DFT results

With HSE06 hybrid DFT, we obtain for model 2 of the a-HfO2/a-SiO2 interface with a nearby oxygen vacancy (0.3 Å into the amorphous HfO2 from interface 1, total charge 0, reaction: the O vacancy + H2 → 2 H on its cations) (remark: one path at one site in one model; the H2 is bound to the site; may include a change elsewhere in the stack; not checked against measurements) an energy of the transition state relative to the neutral site alone and H2 in the gas of 0.97 eV and an energy of the final state relative to the neutral site alone and H2 in the gas of -0.36 eV.